{"compound": "MnFe₃Al₂", "space_group": "Cmmm", "system": "at 2 gigapascals", "method": "PBEsol+DMFT", "calculated energy gap [eV]": 0.00}
{"compound": "RbCdCl₂Br", "space_group": "P4/mmm", "system": "under uniaxial strain of +1% in the [001] direction", "method": "r²SCAN0", "calculated energy gap [eV]": 3.87}
{"compound": "C₁₀H₁₆N₂O₈Pd", "space_group": "P1", "system": "at 1.5 gigapascals", "method": "GW (G0W0@r²SCAN)", "calculated energy gap [eV]": 5.42}
{"compound": "HfZr₂SiO₈", "space_group": "Pmmn", "method": "r²SCAN", "calculated energy gap [eV]": 3.09}